MnFeSi2 [No. 123] / PET-OMat-S (machine-learned potential) / shear modulus (VRH average) 101.7 GPa / E_Hill 264.2 GPa / elastic stiffness constant C11 356.4 GPa / elastic stiffness constant C12 140.9 GPa / elastic stiffness constant C13 157.8 GPa / elastic stiffness constant C33 343.4 GPa
SrCuAsF [P4/nmm] / DFT-PBEsol / average DOS within approximately ±0.2 eV of the Fermi level 0.364 states/eV per atom / shear modulus (VRH average) 31.79 GPa / E_Hill 82.40 GPa / elastic stiffness constant C11 126.0 GPa / elastic stiffness constant C12 37.48 GPa / elastic stiffness constant C13 53.26 GPa